Within PBEsol, rhombohedral ordered Mg₀.₈Hg₀.₂Te [No. 166] is found to have an optical reflectance for 589 nm light of 38.27 %, an index of refraction at 589 nm of 3.921, an extinction coefficient at 589 nm of 1.091, an index of refraction at 193 nm of 1.189 and an extinction coefficient at 193 nm of 2.511.